Calculations on diamond(100)-(2×1), with one H on each dimer atom, after replacing 4.0 H per nm² by F (1.01 nm² cell) with r2SCAN+rVV10 (remark: from a provisional projection) yield a mean ICOHP of the intact back bonds to C before the modification (surface C bonded to 1 F of the added atoms) of -10.07 eV and a mean ICOHP of the intact back bonds to C after the modification (surface C bonded to 1 F of the added atoms) of -10.38 eV.